Relaxed structures from a DFT study of As on Al's site at the Al core of the 90° Shockley partial in AlAs (F-43m)

They can include metastable forms and reference structures, such as a clean host or a free molecule. Learned potentials proposed many of the starting structures, and made any amorphous part.

The defect in the dipole's cell (Al287As289, charge -2), relaxed in r2SCAN:
576
Lattice="19.6482 -19.728 0.0167 22.0094 19.728 -0.0284 0 0 16.0645" pbc="T T T"
As 20.431 -16.86 0.033
Al 22.726 -16.03 0.035
As 15.677 -13.561 0.027
As 22.624 -13.57 0.02
Al 17.999 -12.737 0.025
Al 24.91 -12.711 0.011
As 10.992 -10.266 0.03
As 17.975 -10.27 0.011
Al 13.324 -9.419 0.008
Al 20.296 -9.449 0.007
Al 29.487 -6.271 0.011
Al 8.622 -6.11 0.022
As 29.516 -3.852 -0.003
As 36.224 -3.73 0.049
As 8.544 -3.646 0.029
Al 3.814 -2.868 0.027
As 38.179 -0.42 0.017
Al 1.109 0.411 0.039
As 35.464 2.832 0.03
As 7.616 2.88 0.009
Al 37.778 3.695 0.015
As 16.713 6.128 -0.001
As 30.667 6.09 0.028
As 23.641 6.168 -0.008
Al 19.019 6.971 -0.011
Al 25.978 6.977 -0.002
Al 32.996 6.964 0.017
As 19.047 9.432 0.001
As 26.007 9.447 0
Al 14.45 10.236 0.017
Al 21.352 10.271 -0.005
Al 28.336 10.278 0.013
As 21.314 12.733 -0.002
As 28.31 12.749 0.002
Al 16.687 13.547 0.015
Al 23.623 13.56 -0.004
As 23.512 16.02 -0.007
Al 18.843 16.854 0.007
Al 31.77 -2.956 0.106
As 31.46 -0.589 0.093
As 3.451 -0.42 0.099
Al 7.98 0.412 0.086
Al 35.799 0.352 0.115
As 14.306 2.961 0.078
Al 30.672 3.586 0.066
As 14.413 12.68 0.051
As 13.647 0.622 0.421
Al 11.508 0.748 1.67
As 12.241 -3.569 1.878
Al 14.666 -2.807 1.936
Al 17.5 0.435 1.943
Al 24.389 0.413 1.914
As 16.976 -16.849 2.04
Al 19.281 -16.022 2.04
As 19.173 -13.561 2.029
As 26.061 -13.522 2.007
Al 14.478 -12.76 2.035
Al 21.481 -12.74 2.027
As 14.476 -10.272 2.021
As 21.446 -10.281 2.013
As 28.334 -10.267 1.999
Al 23.751 -9.451 2.013
Al 30.654 -9.514 2.006
Al 9.829 -9.403 2.039
Al 16.811 -9.442 2.019
As 30.643 -7.088 2.001
As 16.855 -6.97 2.009
As 23.778 -6.997 2.001
As 9.839 -6.905 2.03
Al 19.195 -6.158 2.003
Al 26.087 -6.185 1.998
Al 12.189 -6.06 1.96
As 5.038 -3.669 2.041
As 19.333 -3.697 1.997
As 26.18 -3.731 1.988
Al 21.675 -2.861 1.985
Al 28.487 -2.924 1.992
As 28.844 -0.484 2.01
As 22.027 -0.412 1.97
Al 39.331 0.419 2.003
As 4.223 2.867 2.025
As 17.759 2.876 2.01
As 24.707 2.868 1.978
As 10.881 3.066 2.008
Al 34.218 3.568 2.047
Al 20.075 3.704 1.988
Al 27.089 3.65 1.98
Al 6.48 3.761 1.994
As 27.151 6.131 1.998
As 34.158 6.08 2.019
As 13.281 6.248 2.024
As 20.169 6.163 1.998
Al 29.501 6.94 2.036
Al 8.704 7.027 1.976
Al 15.595 6.985 2.007
Al 22.485 6.996 1.996
As 15.606 9.431 2.016
As 29.519 9.436 2.02
As 22.518 9.459 2.003
Al 17.898 10.265 2.006
Al 24.839 10.285 2.004
As 17.855 12.718 2.009
As 24.811 12.752 2.006
Al 20.146 13.554 2.005
Al 27.133 13.592 2.01
As 20.032 16.008 1.999
Al 22.318 16.846 1.999
As 22.007 19.301 2.007
Al 32.913 -6.214 2.073
As 32.866 -3.772 2.135
Al 7.363 -2.785 2.07
Al 35.101 -2.81 2.059
As 15.156 -0.355 2.071
As 34.575 -0.434 2.066
Al 4.654 0.422 2.083
As 31.811 2.738 2.112
Al 13.182 3.818 2.057
As 7.042 -0.334 2.217
Al 31.27 0.298 2.288
As 11.766 -0.401 3.827
Al 27.689 0.395 3.915
Al 35.908 0.381 3.89
As 20.44 -16.856 4.048
As 15.689 -13.557 4.038
As 22.629 -13.57 4.036
Al 18.008 -12.736 4.034
Al 24.924 -12.74 4.032
As 10.991 -10.276 4.042
As 17.982 -10.273 4.02
As 24.884 -10.29 4.019
Al 20.302 -9.454 4.02
Al 27.186 -9.485 4.011
Al 13.315 -9.4 4.021
As 27.185 -7.051 4.005
As 20.342 -6.995 4.007
As 13.335 -6.905 3.999
Al 29.503 -6.33 4.007
Al 22.657 -6.162 4.006
Al 15.691 -6.103 4.005
Al 8.679 -6.017 4.044
As 29.499 -3.92 3.98
As 22.783 -3.706 3.995
As 36.273 -3.741 4.022
As 15.786 -3.621 3.996
Al 3.794 -2.875 4.041
Al 18.181 -2.855 3.994
Al 25.103 -2.881 3.991
Al 11.174 -2.784 3.959
As 3.455 -0.421 4.045
As 18.511 -0.406 4.009
As 25.382 -0.427 3.976
As 38.261 -0.418 4.022
Al 1.131 0.417 4.027
Al 20.88 0.419 3.98
As 28.222 2.825 4.021
As 35.492 2.845 4.038
As 14.307 2.887 4.011
As 21.202 2.872 3.994
As 7.532 3.019 4.043
Al 16.613 3.698 4.014
Al 23.542 3.702 3.982
Al 37.799 3.705 4.017
Al 9.803 3.854 4.048
As 16.716 6.154 4.015
As 23.646 6.17 3.998
As 9.838 6.282 3.999
Al 12.147 7.04 4.029
Al 19.022 6.978 4.008
Al 25.983 6.989 3.998
Al 32.995 6.953 4.023
As 19.048 9.436 4.01
As 12.148 9.469 4.019
As 26.021 9.466 4.008
Al 14.459 10.243 4.023
Al 21.352 10.271 4.012
Al 28.354 10.31 4.017
As 14.433 12.682 4.038
As 21.311 12.73 4.012
As 28.356 12.8 4.014
Al 16.711 13.54 4.018
Al 23.618 13.557 4.012
As 23.5 16.015 4.009
Al 18.885 16.854 4.01
Al 22.737 -16.028 4.052
As 8.7 -3.5 4.057
Al 14.054 0.431 4.094
Al 30.652 3.574 4.101
As 30.658 6.078 4.065
Al 31.722 -3.037 4.183
Al 8.037 0.625 4.326
As 31.265 -0.626 4.7
Al 10.33 0.624 5.492
As 28.944 -0.612 5.753
As 34.911 -0.457 5.949
As 19.172 -13.564 6.045
Al 14.514 -12.724 6.042
Al 21.482 -12.743 6.045
As 21.448 -10.284 6.03
As 28.332 -10.253 6.03
As 14.491 -10.25 6.026
Al 23.753 -9.454 6.025
Al 30.648 -9.488 6.047
Al 9.829 -9.407 6.047
Al 16.823 -9.435 6.021
As 30.647 -7.056 6.04
As 16.862 -6.97 5.999
As 23.781 -7.002 6.014
As 9.838 -6.913 6.048
Al 19.2 -6.159 6.009
Al 26.092 -6.202 6.014
Al 12.187 -6.065 6.032
As 26.177 -3.754 6.002
As 5.004 -3.706 6.043
As 19.332 -3.701 5.993
As 12.244 -3.577 6.04
Al 28.495 -3.023 5.975
Al 21.671 -2.865 5.998
Al 35.149 -2.922 6.03
Al 14.659 -2.791 6.047
As 22.002 -0.414 5.984
Al 17.372 0.418 6.044
Al 24.324 0.441 5.978
Al 39.376 0.428 6.015
As 17.743 2.866 6.013
As 24.679 2.889 6.001
As 10.967 2.961 5.982
Al 20.062 3.696 6.002
Al 27.042 3.702 5.992
Al 34.302 3.684 6.048
Al 13.255 3.754 6.025
As 13.285 6.199 6.018
As 20.17 6.16 6.014
As 27.133 6.168 6.017
As 34.201 6.158 6.034
Al 8.7 7.038 6.018
Al 15.591 6.989 6.025
Al 22.487 6.987 6.009
Al 29.483 6.969 6.042
As 15.604 9.436 6.03
As 22.515 9.45 6.018
As 29.511 9.455 6.031
Al 17.904 10.255 6.02
Al 24.835 10.271 6.018
As 17.868 12.704 6.016
As 24.798 12.734 6.019
Al 20.156 13.553 6.023
Al 27.117 13.566 6.019
As 20.047 16.011 6.019
Al 22.334 16.852 6.025
As 22.065 19.314 6.033
As 16.973 -16.847 6.06
Al 19.284 -16.025 6.059
As 26.056 -13.518 6.061
Al 32.951 -6.28 6.079
As 32.925 -3.847 6.132
Al 7.315 -2.813 6.054
As 6.745 -0.414 6.149
Al 4.473 0.41 6.1
As 31.969 2.814 6.137
As 4.202 2.872 6.059
Al 6.467 3.76 6.076
As 14.991 -0.347 6.19
Al 32.663 0.427 6.404
As 10.21 -0.401 7.765
Al 27.945 0.417 7.844
As 25.557 -0.412 7.906
Al 35.978 0.387 7.947
As 17.979 -10.274 8.032
As 24.896 -10.247 8.04
Al 20.301 -9.451 8.035
Al 13.323 -9.429 8.04
Al 27.204 -9.439 8.036
As 13.366 -6.955 8.016
As 20.342 -6.989 8.02
As 27.229 -6.99 8.029
Al 15.719 -6.156 8.017
Al 22.661 -6.158 8.018
Al 29.546 -6.214 8.043
As 29.614 -3.753 8.025
As 36.282 -3.79 8.03
As 15.856 -3.702 7.995
As 22.796 -3.696 8.003
Al 18.214 -2.871 8.01
Al 25.122 -2.858 7.995
Al 10.837 -2.786 7.962
As 18.596 -0.428 7.98
As 38.293 -0.432 8.029
Al 20.909 0.426 7.988
As 7.623 2.877 8.046
As 21.2 2.88 8.013
As 28.251 2.861 7.976
As 14.404 3.019 8.035
Al 23.534 3.714 8.011
Al 37.803 3.706 8.045
Al 9.874 3.777 7.999
Al 16.69 3.761 8.028
As 9.848 6.22 8.007
As 16.753 6.205 8.03
As 23.637 6.174 8.024
Al 12.156 6.991 8.031
Al 19.05 7.009 8.027
Al 25.971 6.985 8.03
Al 32.993 6.968 8.039
As 12.154 9.426 8.024
As 19.062 9.461 8.033
As 25.999 9.451 8.033
Al 14.458 10.223 8.048
Al 21.366 10.282 8.03
Al 28.329 10.274 8.041
As 21.321 12.74 8.034
As 28.298 12.742 8.034
Al 16.721 13.494 8.028
Al 23.63 13.562 8.033
As 23.516 16.02 8.035
Al 18.89 16.831 8.031
As 20.435 -16.855 8.075
Al 22.727 -16.023 8.079
As 15.681 -13.556 8.057
As 22.631 -13.56 8.058
Al 18.007 -12.738 8.05
Al 24.918 -12.696 8.055
As 10.989 -10.266 8.061
Al 8.609 -6.127 8.06
As 8.517 -3.67 8.068
Al 3.816 -2.87 8.068
Al 1.133 0.418 8.1
Al 7.917 0.399 8.124
As 35.485 2.83 8.061
Al 30.653 3.627 8.083
As 30.655 6.115 8.052
As 14.432 12.663 8.077
Al 31.937 -3.024 8.201
As 3.461 -0.421 8.153
Al 13.966 0.619 8.273
As 32.501 -0.618 8.694
Al 11.667 0.609 9.453
As 34.762 -0.612 9.833
As 12.268 -3.571 9.902
As 28.82 -0.469 9.903
Al 24.414 0.427 9.935
As 26.063 -13.53 10.045
As 21.447 -10.275 10.046
As 28.332 -10.273 10.037
Al 16.815 -9.463 10.043
Al 30.652 -9.529 10.048
Al 23.753 -9.442 10.046
As 30.642 -7.099 10.039
As 16.865 -7.001 10.027
As 23.784 -6.985 10.031
Al 19.196 -6.165 10.027
Al 26.094 -6.171 10.029
Al 12.195 -6.056 9.993
As 19.341 -3.706 10.019
As 26.194 -3.712 10.009
Al 21.68 -2.859 10.008
Al 28.508 -2.928 10.018
Al 14.722 -2.824 9.991
As 15.302 -0.435 10.008
As 22.075 -0.414 9.964
Al 17.575 0.402 10.023
As 10.973 2.937 9.988
As 17.774 2.869 10.03
As 24.708 2.881 10.006
Al 6.488 3.749 10.032
Al 20.077 3.707 10.031
Al 27.08 3.673 10.017
Al 13.244 3.791 10.031
As 27.148 6.147 10.031
As 34.149 6.081 10.043
As 13.299 6.226 10.049
As 20.178 6.169 10.036
Al 8.708 7.018 10.011
Al 15.606 6.99 10.044
Al 22.492 6.998 10.037
As 22.52 9.461 10.042
As 29.517 9.45 10.05
Al 17.905 10.261 10.046
Al 24.841 10.285 10.045
As 24.809 12.75 10.046
Al 20.152 13.549 10.045
Al 27.132 13.587 10.049
As 20.035 16.006 10.046
Al 22.323 16.846 10.042
As 16.98 -16.845 10.077
Al 19.288 -16.017 10.08
As 19.171 -13.557 10.063
Al 14.475 -12.765 10.066
Al 21.48 -12.735 10.062
As 14.474 -10.28 10.055
Al 9.831 -9.399 10.072
As 9.844 -6.904 10.063
Al 32.936 -6.319 10.129
As 5.034 -3.676 10.082
Al 35.15 -3.042 10.055
Al 7.359 -2.796 10.116
Al 4.651 0.421 10.139
Al 39.332 0.428 10.055
As 31.764 2.785 10.136
As 4.226 2.867 10.064
Al 34.198 3.577 10.057
Al 29.493 6.962 10.067
As 15.611 9.432 10.055
As 17.86 12.713 10.054
As 22.006 19.302 10.061
As 32.898 -3.893 10.234
As 7.027 -0.348 10.268
Al 31.068 0.402 10.374
As 11.859 -0.38 11.761
Al 27.734 0.39 11.909
Al 27.18 -9.485 12.043
As 20.337 -6.993 12.039
As 27.178 -7.048 12.036
As 13.338 -6.908 12.032
Al 29.496 -6.331 12.041
Al 22.652 -6.156 12.035
Al 15.707 -6.147 12.027
As 29.493 -3.917 12.01
As 15.829 -3.7 12.013
As 22.783 -3.698 12.021
Al 18.197 -2.851 12.02
Al 25.104 -2.869 12.017
Al 11.224 -2.744 11.978
As 18.7 -0.429 12.01
As 25.414 -0.417 11.991
As 38.12 -0.425 11.996
Al 14.215 0.326 12.036
Al 21.002 0.419 12.002
Al 35.734 0.404 12.002
As 14.339 2.826 12.001
As 28.226 2.829 12.042
As 21.227 2.879 12.029
Al 16.625 3.679 12.036
Al 23.558 3.707 12.027
Al 37.788 3.693 12.046
Al 9.86 3.789 12.005
As 16.723 6.142 12.047
As 9.855 6.23 12.01
As 23.657 6.173 12.038
Al 19.023 6.978 12.044
Al 25.992 6.99 12.045
As 26.028 9.467 12.047
As 28.366 12.805 12.05
Al 18.863 16.848 12.045
As 20.441 -16.856 12.087
Al 22.739 -16.028 12.088
As 15.674 -13.568 12.071
As 22.625 -13.57 12.07
Al 17.999 -12.743 12.069
Al 24.921 -12.741 12.062
As 10.992 -10.273 12.073
As 17.976 -10.279 12.056
As 24.879 -10.29 12.051
Al 20.295 -9.454 12.052
Al 13.314 -9.398 12.055
Al 8.69 -6.005 12.077
As 36.26 -3.762 12.105
As 8.728 -3.489 12.085
Al 3.792 -2.877 12.081
As 3.449 -0.423 12.1
Al 1.117 0.416 12.085
As 35.451 2.855 12.053
As 7.57 2.993 12.061
Al 30.635 3.628 12.143
As 30.65 6.115 12.094
Al 12.162 6.992 12.061
Al 32.993 6.96 12.058
As 12.151 9.429 12.054
As 19.046 9.438 12.055
Al 14.461 10.205 12.073
Al 21.351 10.271 12.05
Al 28.359 10.315 12.057
As 14.438 12.636 12.108
As 21.308 12.731 12.056
Al 16.707 13.512 12.071
Al 23.616 13.557 12.052
As 23.495 16.015 12.053
Al 31.716 -3.034 12.218
Al 8.085 0.597 12.352
As 31.219 -0.619 12.61
Al 10.416 0.599 13.469
As 28.908 -0.63 13.782
As 28.329 -10.274 14.05
As 16.865 -6.974 14.045
As 23.764 -7.004 14.045
Al 19.199 -6.153 14.045
Al 26.073 -6.205 14.045
As 26.149 -3.756 14.03
As 19.338 -3.695 14.031
Al 28.47 -3.044 14.019
Al 21.679 -2.859 14.035
Al 14.747 -2.749 14.016
As 22.059 -0.414 14.039
Al 17.476 0.354 13.969
Al 24.387 0.426 14.041
Al 39.25 0.41 14.048
As 17.753 2.828 14.032
As 10.958 2.948 14.003
As 24.698 2.88 14.041
Al 13.258 3.662 14.011
Al 20.06 3.687 14.033
Al 27.065 3.675 14.049
As 20.17 6.151 14.047
Al 8.706 7.016 14.02
Al 22.486 6.984 14.046
As 16.95 -16.855 14.088
Al 19.267 -16.033 14.09
As 19.159 -13.57 14.08
As 26.058 -13.529 14.083
Al 14.512 -12.721 14.08
Al 21.471 -12.748 14.077
As 21.436 -10.287 14.063
As 14.491 -10.247 14.06
Al 23.741 -9.457 14.055
Al 30.643 -9.506 14.069
Al 9.836 -9.398 14.083
Al 16.824 -9.435 14.063
As 30.626 -7.077 14.07
As 9.854 -6.9 14.079
Al 32.923 -6.281 14.117
Al 12.201 -6.029 14.06
As 5.016 -3.703 14.075
As 12.293 -3.538 14.064
Al 35.084 -2.917 14.099
Al 7.332 -2.813 14.076
As 34.82 -0.458 14.057
As 15.206 -0.385 14.071
Al 4.505 0.41 14.135
As 31.954 2.844 14.132
As 4.218 2.87 14.084
Al 34.276 3.693 14.095
Al 6.487 3.751 14.083
As 13.298 6.128 14.058
As 27.146 6.151 14.057
As 34.201 6.165 14.066
Al 15.589 6.959 14.056
Al 29.49 6.972 14.095
As 15.601 9.409 14.081
As 22.517 9.447 14.053
As 29.518 9.46 14.07
Al 17.893 10.254 14.064
Al 24.838 10.271 14.054
As 17.852 12.71 14.081
As 24.803 12.734 14.054
Al 20.14 13.56 14.061
Al 27.124 13.568 14.052
As 20.019 16.022 14.062
Al 22.31 16.856 14.058
As 21.977 19.313 14.053
As 32.87 -3.854 14.177
As 6.788 -0.41 14.19
Al 32.548 0.433 14.341
As 10.324 -0.334 15.834
Al 28.056 0.346 15.945
As 13.367 -6.941 16.046
As 15.848 -3.672 16.031
As 22.793 -3.696 16.045
Al 18.212 -2.861 16.044
Al 25.119 -2.852 16.041
Al 10.869 -2.75 15.98
As 18.593 -0.422 16.014
As 25.593 -0.42 15.984
Al 20.912 0.417 16.029
As 28.277 2.817 16.025
As 21.203 2.873 16.044
Al 16.665 3.663 16.05
Al 23.54 3.705 16.045
Al 9.849 3.801 16.002
As 9.844 6.235 16.028
Al 12.159 6.982 16.048
As 12.153 9.42 16.048
As 24.877 -10.268 16.066
Al 27.184 -9.475 16.057
As 20.336 -6.987 16.058
As 27.182 -7.038 16.055
Al 22.656 -6.157 16.057
Al 15.717 -6.13 16.054
